Calculated properties

## HfSnZr2O8, 2D sheet
HSE06 hybrid DFT results
computed band gap: 4.41 eV

## CoCuAl2, (110) surface slab, about 10 Å thick, with Sn for the outermost Al
DFT (PBE) results
density of states within about 0.2 eV of the Fermi level: 0.543 states/eV per atom